[DFT (r2SCAN)] amorphous GaZnO_x (Ga/Zn = 5/1), O atom (bonded to 2 Ga and 1 Zn; 3.65 Å from the defect) at interstitial H (charge -1; as H on metal; nearest metals Zn at 1.7 Å, Ga at 1.7 Å, Ga at 2.6 Å, Ga at 2.6 Å and Ga at 3.3 Å) (remark: such values missed their lab check; a learned potential made the glass; usually not the lowest form at this charge): ¹⁷O C_Q = 5.10 MHz, quadrupolar asymmetry = 0.54
[DFT (PBEsol)] Pt in Fm-3m, cubic, type A step (close-packed edge, {100}-type riser) between (111) terraces, vicinal (335), 8.8 Å terraces, step height 1 ML, no reconstruction, Pt site with CN = 10 for r_cut = 3.32 Å: atomic shift from the bulk-truncated position perpendicular to the vicinal plane (positive toward the vacuum) = 0.17 Å, average bond length change relative to bulk = 0.7 %, occupied d-band center relative to the Fermi level = -2.83 eV
[DD-RSH-CAM] ordered Sc₀.₁₂₅Al₀.₈₇₅N in Cm, monoclinic, substitutional niobium impurity at the scandium site (Nb_{Sc}), alloy with an ordered atomic arrangement: d_min(Nb–N), q = -1 = 2.07 Å, displacement of Nb from the lattice site in charge state -1 = 0.21 Å
[DFT (r2SCAN)] bixbyite In₂O₃ in Ia-3, cubic, substitutional silver impurity at the indium site (Ag_{In}), energetically preferred configuration in each charge state (remark: not checked against measurements): defect relaxation volume in charge state +1 at EF = E_VBM = -1.5 Å^3, relaxation volume in charge state +1 with the Fermi level at the conduction band minimum = 3.9 Å^3
[DFT (r2SCAN)] In₂O₃ (Ia-3) doped with zirconium to 4.8×10²⁰ cm⁻³ (1.56% of the indium sites), dopants: neutral and periodic, site neighbors: 6 O, lattice: undoped r2SCAN, site symmetry: 2, SOC: off (remark: not checked against measurements; another form is close in energy, and other methods may prefer it): band velocity renormalization v/v_undoped at the Fermi surface (corrected for Brillouin-zone folding) = 0.98, Fermi-surface spectral weight of the unfolded band = 99 %, site-projected band weight on Zr (Fermi surface) = 0.3 %, pre-doping band weight on the replaced atom at EF = 0.9 %
[rev-vdW-DF2] adsorbate-free β-phase Ga₂O₃(010), ordered monolayer of the amine C10H6F17N (R-NH2 → RNH2*, R = 1H,1H,2H,2H-perfluorodecyl), coverage 2.91 molecules nm⁻², 2 per surface cell (remark: this kind of calculation missed its lab check): monolayer height, measured from the uncoated surface's highest atom to the molecules' highest atom with H omitted = 11.9 Å
[ωB97M-V//ωB97X-D3(BJ)] gas-phase dissociation MnCp(CO)(CNMe)⁻ → MnCp(CO)⁻ + CNMe, CNMe: methyl isocyanide (remark: not checked against measurements; spin-contaminated): dissociation energy at 0 K = 1.37 eV
[harmonic transition-state theory on optB88-vdW//rev-vdW-DF2] breakup of surface-bound RuCl₂(CO)₃ into adsorbed RuCl₂(CO)₂ and CO fragments on the (0001) face of ruthenium already carrying 7.9 NH per square nanometer, 1.02 nm² of surface per periodic cell (remark: the same calculation in rev-vdW-DF2 missed its lab check on clean surfaces' barriers; the layer rearranges into a higher form than its reference, and a lower one may exist; the barrier may be too high, as the path starts above the reactants' lowest state; may be too fast, as any rise to the separated fragments isn't counted): 200 °C forward rate constant, log10(k/s⁻¹) = 8.5, 300 °C forward rate constant, log10(k/s⁻¹) = 9.2, 400 °C forward rate constant, log10(k/s⁻¹) = 9.7
[hybrid DFT (HSE06)] Si on C's site near the interface of SiO2 on 4H-SiC(1-100), 5.6 Å into the 4H-SiC from interface 2, at a site bonded to 4 Si (remark: one site in one model; this method missed its lab check): vertical transition level for charge +1 to 0 above the VBM of 4H-SiC = 0.71 eV, E(q = 0, geometry of q = +1) − E(q = 0, relaxed geometry) = 0.37 eV, vertical transition level for charge 0 to +1 above the VBM of 4H-SiC = 0.05 eV, E(q = +1, geometry of q = 0) − E(q = +1, relaxed geometry) = 0.29 eV, mass-weighted displacement ΔQ between charge states +1 and 0 = 1.0 amu^½ Å
[harmonic transition-state theory on r²SCAN+rVV10//rev-vdW-DF2] reaction Rh(cod)(Cp)* + H* → Rh(cod)* + CpH* on Rh(211), cod: 1,5-cyclooctadiene (remark: the same calculation in rev-vdW-DF2 missed its lab check on barriers; an adsorbate's ring lies on the surface, and has nearly left its metal; the saddle is only one stage's, and another may be higher; a lower path, on which other bonds change too, may exist; DFT didn't follow the whole path; the slab's lower magnetic state isn't used): log10 of the site-normalized forward rate constant in s⁻¹ at unit coverages, 200 °C = 1.5, log10 of the site-normalized forward rate constant in s⁻¹ at unit coverages, 300 °C = 3.6, log10 of the site-normalized forward rate constant in s⁻¹ at unit coverages, 400 °C = 5.0
[DFT (r2SCAN)] amorphous In-Zn oxide (In:Zn = 5:1), Zn atom (bonded to 5 O at 2.03 to 2.20 Å), defect-free, quenched sample 3 (remark: such values missed their lab check; a learned potential made the glass): QCC C_Q for Zn-67 = 18.2 MHz, quadrupolar asymmetry = 0.82
[hybrid DFT (HSE06)] GaN, tin-vacancy pair (Sn_{Ga}–V_{Ga}), energetically preferred configuration in each charge state (remark: not checked against measurements): shift of the defect formation energy on -1.5% hydrostatic volume change, q = -2, Fermi level pinned at the valence band maximum = 162 meV, shift of the defect formation energy on +1.5% hydrostatic volume change, q = -2, Fermi level pinned at the valence band maximum = -175 meV, change in defect formation energy at -2% biaxial strain in the (001) plane for charge state -2, with the Fermi level at the VBM = 269 meV, change in defect formation energy at +2% biaxial strain in the (001) plane for charge state -2, with the Fermi level at the VBM = -682 meV, formation energy at -1% strain under [100] uniaxial stress relative to the unstrained crystal, charge state -2, energetically most favourable orientation, Fermi level at the valence band maximum = -24 meV, formation energy at +1% strain under [100] uniaxial stress relative to the unstrained crystal, charge state -2, energetically most favourable orientation, Fermi level at the valence band maximum = -138 meV
[DFT (r2SCAN)] amorphous In-Ga oxide (In:Ga = 1:5), Ga atom (bonded to 5 O; 2.65 Å from the defect) at interstitial H (charge -1; as a hydroxyl; nearest metals Ga at 2.2 Å, Ga at 2.3 Å, Ga at 2.3 Å, Ga at 2.6 Å and Ga at 2.7 Å) (remark: not checked against measurements; a learned potential made the glass; metals trap two of the electrons, and in HSE06 such forms are almost never as stable as charge +1; includes a lasting rearrangement of the glass; without the cell's charged background, about 0.2 eV higher per unit of positive charge; with the core hole its sign may differ): initial-state gallium 1s core-electron binding energy minus its mean value in the film without defects = -0.04 eV, Ga 1s binding energy shift without final-state effects, relative to the same atom in the absence of the defect = -0.07 eV
[optB88-vdW//rev-vdW-DF2] CH₃N(CH₃)CH₂C(CH₃)O* on Al/Ni-terminated NiAl(110) bearing 2.4 pre-adsorbed 1-dimethylamino-2-propoxide (dmap) ligands per nm², 1.64 nm² cell, dmap: 1-dimethylamino-2-propoxide (remark: the same calculation in rev-vdW-DF2 missed its lab check on clean surfaces; the layer has a lower arrangement that the search missed): E_ads (negative if bound) = -0.72 eV
[r²SCAN+rVV10] amorphous La2O3, one He atom, at one cell's lowest site, centred 2.68 Å from the nearest atom of the undisturbed glass, closest contact He to O 2.75 Å, at rest (remark: a learned potential made the glass): highest harmonic frequency from the guest-only partial Hessian = 260 1/cm, 2nd highest harmonic vibrational wavenumber of the guest in the rigid glass = 190 1/cm, guest harm. vib. freq. (3rd highest, glass fixed) = 140 1/cm
[r²SCAN on HSE06 geometries] monoclinic HfO₂ in P2₁/c, monoclinic, fluorine-scandium pair (F_{O}–Sc_{Hf}), charge +1, spin 1/2, on the O site with 3 Hf at a mean 2.08 Å, about C1 symmetry, nucleus: Hf with 7 O at 2.04 to 2.23 Å, 2.23 Å from the atom with the most spin: atomic spin population (Voronoi partitioning) = -0.013 electrons